DFT results

* SnGe7 (#12), neutral V(Ge) center (site 1 of 5), 32 atoms/cell: r2SCAN meta-GGA average outward movement of the atoms coordinating the defect site -0.324 Å, displacement d_max of the most displaced host atom 0.507 Å